Computed values

r²SCAN+rVV10 run on amorphous SiO2 with 4.1 OH per nm², band of the N-C stretch of CH3 bonded to N (mixed with the C-C stretch of CH3 bonded to C; 2 modes per cell) at the reacting site after the step O-H* + O-Hf(NEtMe)3* → (O)2Hf(NEtMe)2* + HNEtMe (earlier: Hf(NEtMe)4 binds at O-H and loses NEtMe as HNEtMe), 1.5 nm² cell (remark: one small patch, and a learned potential made the glass; the product may have lower forms) finished: relative weight of the specified vibration in the band = 33 %
LAK on r²SCAN geometries run on amorphous In-Ga-Zn oxide (In:Ga:Zn = 1:1:2), O atom (bonded to 1 Ga and 3 Zn; to 3 Zn without the defect; 3.56 Å from the defect) at interstitial H (charge +1; as a hydroxyl; nearest metals Ga at 2.5 Å, In at 2.7 Å, Zn at 2.7 Å, Zn at 2.7 Å and Zn at 2.9 Å) (remark: such values missed their lab check; a learned potential made the glass) finished: NQCC C_Q for ¹⁷O = -1.52 MHz
r²SCAN ΔSCF on r²SCAN+rVV10 geometries run on Ru(0001) fully covered with fcc-site H, Si atom (bonded to H and N, and to 3 Ru of the surface) of intact adsorbed SiH3(NEt2), coverage 0.99 × 10¹⁴ cm⁻² (remark: its lab check passed, but had no case like this) finished: Si 2p3/2 core-level binding energy relative to EF (calibrated against one experimental peak) = 100.38 eV
r²SCAN run on fluorinated monoclinic HfO2(-111) with 18.3 × 10¹⁴ F atoms/cm², one impact of a neutral 50 eV Ar atom, incident along the normal, aimed at a point 0.1 Å from the middle of the widest gap between the top atoms, on a line that passes 1.73 Å from F 1.0 Å above the top and 1.85 Å from F 0.3 Å above the top, slab at 0 K (remark: not checked against measurements; one trajectory, not a mean) finished: net impact-induced energy change after slab relaxation, counting departed species at rest and taking the unimpacted slab plus free projectile as zero = 2.10 eV
r²SCAN+rVV10 run on Y/V co-doped tetragonal ZrO2 (P42/nmc) with 6.25% Y and 6.25% V on the cation sites, zero stress, one Zr28Y2V2O64 special quasirandom structure (SQS) (remark: not checked against measurements) finished: polycrystalline bulk modulus in the Hill approximation = 177 GPa, polycrystalline shear modulus in the Hill approximation = 53 GPa
LAK on r²SCAN geometries run on a-GaZnO (Ga:Zn = 5:1), H on metal at interstitial H (charge -1) (remark: such values missed their lab check, which had only other elements; a learned potential made the glass; some sites include a lasting rearrangement of the glass; most sites probably have a lower form) finished: magnitude of the ²H quadrupole coupling constant C_Q (e²qQ/h), mean of 13 sites bonded to 1 Ga and 1 Zn = 0.073 MHz
RPBE//rev-vdW-DF2 run on OH on acac-precovered Ir(211) (1.6 acac/nm²), 1.82 nm² cell, acac: acetylacetonate (remark: the same calculation in rev-vdW-DF2 missed its lab check on clean surfaces; the layer has a lower arrangement that the search missed; the search may have missed a lower arrangement of the layer; the clean surface's cell may differ in width) finished: adsorption energy difference from the bare surface (positive if weaker) = 0.09 eV
HSE06 on r²SCAN geometries run on a-InZnO (In:Zn = 2:1), O atom (bonded to 3 In and 1 Zn; 3.92 Å from the defect) at an O vacancy holding two H (charge 0; as two H on metals; the missing O was bonded to 4 In; nearest metals In at 2.1 Å, In at 2.3 Å, In at 2.4 Å, In at 2.8 Å and Zn at 3.7 Å) (remark: such values missed their lab check; a learned potential made the glass; the sign means little, as η is near 1) finished: NQCC C_Q for ¹⁷O = -3.38 MHz
rev-vdW-DF2 run on bilayer of PtSSe (S-Pt-Se from the bottom) midway between AbC AbC and AbC BcA stacking, stacking sequence read from the bottom up, capital letters denote anions (remark: not checked against measurements; sensitive to the choice of valence shells) finished: ΔE_stack vs. AbC AbC = 57.94 meV per unit cell, vertical separation between the closest atomic planes of neighboring layers = 2.995 Å
HSE06 on r²SCAN geometries run on a-InGaO (In:Ga = 1:2), O atom (bonded to 3 Ga; 2.79 Å from the defect) at an O vacancy (charge 0; the missing O was bonded to 3 Ga; nearest metals Ga at 1.5 Å, Ga at 1.6 Å, Ga at 2.6 Å, In at 3.1 Å and Ga at 3.4 Å) (remark: such values missed their lab check; a learned potential made the glass) finished: NQCC C_Q for ¹⁷O = 6.25 MHz
LDA run on (110) SrTiO3/SrSnO3 perovskite SL, 1/1 stacking of cation planes, stress-free, space group P21, pseudocubic axes a ≤ b, single domain, 0 K, fixed strain (remark: the same calculation in r2SCAN+rVV10 missed its lab check; omits the quantum motion that keeps real SrTiO3 non-polar) finished: mean static relative permittivity = 27.7, out-of-plane static relative permittivity = 31.1, static κ along the a axis = 29.0, zero-frequency dielectric constant for E ∥ b = 27.6, static dielectric tensor component εcc = 26.5
r²SCAN+rVV10 run on Si-rich a-SiN:H with 13 at.% H (Si52N56H16 model), one Ar atom, at rest in the deepest energy well of a single cell, centered 2.11 Å from the closest atom of the undisturbed matrix, with a closest contact of 2.38 Å between Ar and H (remark: the glass is a bond-switching model) finished: ω_harm of the guest (highest mode, fixed host) = 160 1/cm, 2nd largest harmonic wavenumber of the guest species with the host immobilized = 110 1/cm, 3rd highest harmonic vibrational wavenumber of the guest in the rigid glass = 80 1/cm
r²SCAN run on Pt at the (530)[001] Σ17 symmetric tilt GB in bcc Mo, solute swapped for a Mo atom 3.0 Å from the plane of the boundary, one per 0.87 nm² of boundary area (remark: this method missed its lab check) finished: segregation energy ΔE_seg from a bulk Mo substitutional site (negative if bound) = -0.78 eV
TASK run on O vacancy with 2 H atoms added near the interface between Si4O5N2 and Si(001), 0.6 Å deep in Si, measured from interface 2 (remark: one site in one model; shallow levels aren't counted; a nearby site is lower; a lower state of another sort isn't counted) finished: q for all EF within the Si band gap = 0.00 e
RPBE on rescaled r²SCAN geometries run on iridium monosilicide (IrSi) (space group Pnma), isolated [001] nanowire with a diameter of 0.86 nm, made, modeled as a periodic Ir13Si13 cell of 26 atoms (remark: this method missed its lab check on elements' work functions) finished: work function = 4.67 eV
r²SCAN molecular dynamics run on dimerized Si(100) (2×1) with a single Br chemisorbed on every dimer atom, one impact of a neutral 50 eV Ar atom, 0° incidence, line of flight 0.93 Å from Br located 2.1 Å above the top and 0.70 Å from Si located at the top, surface temperature 0 K, depths relative to the host's highest atom, below positive (remark: one trajectory, not a mean) finished: ΔE_pot(t = 0.8 fs) = -0.01 eV, ΔE_pot(t = 5 fs) = 0.04 eV, ΔE_pot(t = 9.2 fs) = 0.73 eV, ΔE_pot(t = 13.5 fs) = 5.00 eV, ΔE_pot(t = 18.2 fs) = 18.74 eV, ΔE_pot(t = 20.4 fs) = 22.55 eV